nickel titanium nitride (NiTi3N4) in Pm-3m by DFT (r2SCAN) -> largest local moment 1.30 μB, magnetization 0.00 T, magnitude of the spin polarization at the Fermi level 0.0 %, ferromagnetic stabilization energy relative to the lowest competing magnetic order -381 meV per magnetic atom
Sr2MnRuO6 in P4/mcc by DFT (r2SCAN) -> largest local moment 2.81 μB, magnetization 0.10 T, magnitude of the spin polarization at the Fermi level 100 %, ferromagnetic stabilization energy relative to the lowest competing magnetic order -42 meV per magnetic atom
EuNiGa in Pnma by DFT (r2SCAN) -> bulk elastic modulus 71 GPa
yttrium cobalt iodide (Y2Co2I) in P63/mmc by DFT (r2SCAN) -> volume per atom 23 Å³ per atom